hexagonal delafossite copper scandium oxide(21-30) slab, CuO2-terminated, with 2 Sc beneath, from the bulk band edges
functional: r2SCAN meta-GGA
electron affinity χ: 1.95 eV

Ga1 Se8 Ti2 V2(110) slab [Imm2], terminated by 4 Se, with TiV beneath, from the bulk band edges
functional: HSE06 hybrid DFT
electron affinity χ: 5.09 eV